First-principles data

HISS gives the point defect As_O (4-fold site) in pyrochlore In2Ge2O7 (1 in 28) (remark: doubtful) a calculated widest DOS gap near the Fermi level EF of 1.830 eV. In experiments on undoped In2Ge2O7 (C2/m), the band gap is 4.43 eV.
r²SCAN+rVV10 gives a neutral Mn vacancy (next to 6 Mn) in Nb3Mn8Si [P3m1] (36-atom cell, from the pure elements) (remark: doubtful) an E_f of 1.13 eV.
DFT-HSE06 gives the (11-20) surface of CuBiS2 [R-3m] (6.3 Å film) a calculated electronic band gap of 1.12 eV. Experimentally, bulk CuBiS2 (Pnma) has a band gap of 1.65 eV (approximate value).
rev-vdW-DF2 gives the (100) surface of CaAg2GeS4 [I222] (10.2 Å film) a calculated electronic band gap of 0.86 eV.
HSEsol gives the (101) MgHf2Ir3 surface [P4/mmm, no. 123] (9.0 Å film) a N(E) within ~0.2 eV of EF of 0.292 states/eV per atom.
DFT (LDA) predicts that the (100) Cu2Ru3O8 surface [C2/m, no. 12] (4.7 Å film) has a N(E) within ~0.2 eV of EF of 0.770 states/eV per atom, a near-EF spin polarization of -25.33 % and a max. atomic spin moment ms of 0.640 μB.
PBEsol+SOC predicts that Co4InS8 [F-43m] has a N(E) within ~0.4 eV of EF of 0.673 states/eV per atom.
DFT-r2SCAN gives the (10-11) Cu2Sb3 surface [R-3c, no. 167] (8.4 Å film) a N(E) within ~0.2 eV of EF of 0.445 states/eV per atom.